Calculated properties

a Ge dangling bond (backed by two Si and one Ge) near the interface of SiO2 on relaxed Si0.5Ge0.5(001), 0.5 Å into the Si0.5Ge0.5 from interface 2, total charge 0, reaction: Ge• + HF → Ge-F + H
functional: RPBE
remark: one path at one site in one model; the released atom ends up bonded, not free; not checked against measurements
ΔE_IS vs. DB⁰ + HF(g): 0.33 eV
energy at the top of the minimum-energy path relative to the unreacted neutral dangling bond and isolated HF: 1.27 eV
relative energy of the final state (zero: separated neutral dangling bond and HF gas molecule): 0.20 eV